[DFT-r2SCAN] SrGa2Si2 (P-3m1): wavelength (dip in reflectance) = 570 nm, reflectance (dip in reflectance) = 43 %
[DFT-r2SCAN] tetragonal ScZr2ZnO (P4/mmm, #123): wavelength (dip in reflectance) = 580 nm, reflectance (dip in reflectance) = 50 %
[DFT-r2SCAN] cubic Sc4CuAl12 (Im-3m, #229): wavelength (dip in reflectance) = 440 nm, reflectance (dip in reflectance) = 56 %
[r²SCAN+rVV10] cubic CaRh4Bi12 (Im-3, #204): wavelength (dip in reflectance) = 400 nm, reflectance (dip in reflectance) = 54 %
[DFT-r2SCAN] tetragonal Sr2Au2In (P4/mbm, #127): wavelength (dip in reflectance) = 520 nm, reflectance (dip in reflectance) = 50 %
[DFT-r2SCAN] tetragonal Co2NiInN (P4/mmm, #123): wavelength (dip in reflectance) = 450 nm, reflectance (dip in reflectance) = 38 %
[DFT-r2SCAN] hexagonal Nb4AuSnB2 (P-6m2, #187): wavelength (dip in reflectance) = 570 nm, reflectance (dip in reflectance) = 47 %
[DFT-r2SCAN] orthorhombic ZrCuInGa (Pmmm, #47): wavelength (dip in reflectance) = 660 nm, reflectance (dip in reflectance) = 47 %
[DFT-r2SCAN] cubic NiPdZnGa (F-43m, #216): wavelength (dip in reflectance) = 570 nm, reflectance (dip in reflectance) = 40 %
[DFT-r2SCAN] tetragonal YPd2Al2 (I4/mmm, #139): wavelength (dip in reflectance) = 390 nm, reflectance (dip in reflectance) = 34 %
[DFT-r2SCAN] orthorhombic La6MgAg5 (Immm, #71): wavelength (dip in reflectance) = 580 nm, reflectance (dip in reflectance) = 50 %
[DFT-r2SCAN] tetragonal MgTi4Ir5 (P4/mmm, #123): wavelength (dip in reflectance) = 480 nm, reflectance (dip in reflectance) = 51 %
[DFT-r2SCAN] tetragonal LaIrSbO (P4/nmm, #129): wavelength (dip in reflectance) = 430 nm, reflectance (dip in reflectance) = 32 %
[DFT-r2SCAN] Zr5As3S (P63/mcm): wavelength (dip in reflectance) = 390 nm, reflectance (dip in reflectance) = 37 %
[DFT-r2SCAN] NiAsSe (P213): wavelength (dip in reflectance) = 530 nm, reflectance (dip in reflectance) = 46 %
[DFT-r2SCAN] alpha2-Ti3Al: wavelength (dip in reflectance) = 670 nm, reflectance (dip in reflectance) = 53 %
[DFT-r2SCAN] LaZrNi2 (P4/mmm): wavelength (dip in reflectance) = 400 nm, reflectance (dip in reflectance) = 45 %
[DFT-r2SCAN] YPd6Cu6 (Immm): wavelength (dip in reflectance) = 480 nm, reflectance (dip in reflectance) = 53 %
[DFT-r2SCAN] rhombohedral Pt2AuGe4 (R-3m, #166): wavelength (dip in reflectance) = 520 nm, reflectance (dip in reflectance) = 55 %
[DFT-r2SCAN] monoclinic CaZnGa (C2/m, #12): wavelength (dip in reflectance) = 400 nm, reflectance (dip in reflectance) = 51 %
[DFT-r2SCAN] cubic LaYPdCu (F-43m, #216): wavelength (dip in reflectance) = 460 nm, reflectance (dip in reflectance) = 35 %
[r²SCAN+rVV10] hexagonal Sr2NiCuSb2 (P-6m2, #187): wavelength (dip in reflectance) = 410 nm, reflectance (dip in reflectance) = 30 %
[DFT-r2SCAN] rhombohedral LaAuAl4Si2 (R-3m, #166): wavelength (dip in reflectance) = 420 nm, reflectance (dip in reflectance) = 46 %
[DFT-r2SCAN] tetragonal BaCu2As2 (P4/nmm, #129): wavelength (dip in reflectance) = 580 nm, reflectance (dip in reflectance) = 25 %
[DFT-r2SCAN] TaMoN (P4/nmm): wavelength (dip in reflectance) = 420 nm, reflectance (dip in reflectance) = 44 %
[DFT-r2SCAN] Ca3Mg3InGa2 (P-62m): wavelength (dip in reflectance) = 540 nm, reflectance (dip in reflectance) = 59 %
[DFT-r2SCAN] orthorhombic PrRuSn (Pnma, #62): wavelength (dip in reflectance) = 390 nm, reflectance (dip in reflectance) = 44 %
[DFT-r2SCAN] Ru5GaGe4 (P4/mmm): wavelength (dip in reflectance) = 720 nm, reflectance (dip in reflectance) = 41 %
[DFT-r2SCAN] tetragonal SrZnIn3 (I4mm, #107): wavelength (dip in reflectance) = 580 nm, reflectance (dip in reflectance) = 58 %
[r²SCAN+rVV10] tetragonal Y5PtTe4 (I4/mmm, #139): wavelength (dip in reflectance) = 610 nm, reflectance (dip in reflectance) = 19 %
[DFT-r2SCAN] monoclinic Y6GeTe2S3 (C2/m, #12): wavelength (dip in reflectance) = 530 nm, reflectance (dip in reflectance) = 26 %
[r²SCAN+rVV10] hexagonal BaTa3Se6 (P6_3/mcm, #193): wavelength (dip in reflectance) = 490 nm, reflectance (dip in reflectance) = 30 %